First-principles data

Task: estimate the TASK on r2SCAN geometries result for ZnSe (F-43m) with Ga on 6.25% of the Zn sites (1.4×10²¹ cm⁻³) (periodic array of neutral dopants, at the undoped r2SCAN lattice, no spin-orbit coupling) (remark: not checked against measurements; its carriers are neither clearly free nor bound).
Answer: calculated average energy above E$_v$ of the dopant-induced gap band in the majority-spin channel 2.44 eV, calculated lowest energy of the dopant-induced majority-spin band in the gap, referenced to the top of the valence band 2.09 eV, calculated highest energy of the dopant-induced gap band in the majority spin channel with respect to the VBM 2.50 eV, occupied fraction of the impurity-derived majority-spin gap states 100 %, projection of the spin-up (majority) in-gap impurity band onto the Ga atom 37 % and percentage of the dopant-induced majority-spin band in the gap residing on the atoms next to gallium 47 %

Task: estimate the HSE06 on r2SCAN+rVV10 geometries result for chlorine-doped 2H-MoSe$_2$ (P63/mmc) at a doping concentration of 2.0×10²¹ cm⁻³ (6.25% of Se sites) (bulk vdW solid, neutral dopant array, undoped-host lattice parameters from r2SCAN+rVV10, site point group 3m, SOC off) (remark: not checked against measurements; another form is close in energy, and other methods may prefer it; its carriers are neither clearly free nor bound).
Answer: calculated average energy above E$_v$ of the dopant-induced gap band in the majority-spin channel 1.01 eV, calculated lowest energy of the dopant-induced majority-spin band in the gap, referenced to the top of the valence band 0.58 eV, calculated highest energy of the dopant-induced gap band in the majority spin channel with respect to the VBM 1.59 eV, occupied fraction of the impurity-derived majority-spin gap states 89 %, projection of the spin-up (majority) in-gap impurity band onto the Cl atom 6 % and percentage of the dopant-induced majority-spin band in the gap residing on the atoms next to chlorine 82 %

Task: estimate the DFT (r2SCAN) result for the 3C polytype of SiC (F-43m) in which cadmium substitutes for 1.56% of the silicon atoms (7.6×10²⁰ dopants per cm³) (regularly spaced neutral dopants, constrained to the pristine r2SCAN cell, no SO coupling) (remark: not checked against measurements; the valence band edge is ill-defined).
Answer: calculated average energy above E$_v$ of the dopant-induced gap band in the majority-spin channel 0.17 eV, calculated lowest energy of the dopant-induced majority-spin band in the gap, referenced to the top of the valence band 0.06 eV, calculated highest energy of the dopant-induced gap band in the majority spin channel with respect to the VBM 0.25 eV, occupied fraction of the impurity-derived majority-spin gap states 100 %, projection of the spin-up (majority) in-gap impurity band onto the Cd atom 13 % and percentage of the dopant-induced majority-spin band in the gap residing on the atoms next to cadmium 32 %